diffusion of the pair of substitutional Ta and a vacancy on Si sites along the (112)[1-10] symmetric tilt grain boundary in C11b WSi2 | DFT (PBEsol) (remark: not checked against measurements) | diffusion barrier along [11-1] 5.07 eV
sixfold-coordinated site on the α-AlF3 (01-12) surface, reaction Al* + 3 F* + 3 H(Me2amd)(g) → Al vacancy + Al(Me2amd)3(g) + 3 HF(g) (Me2amd = N,N'-dimethylacetamidinate) at a top Al atom (originally bonded to 6 F), lateral cell area of 1.92 nm² | r2SCAN+rVV10 (remark: this method missed its lab check on which materials etch) | ΔE_rxn per atom removed (overall reaction) 6.70 eV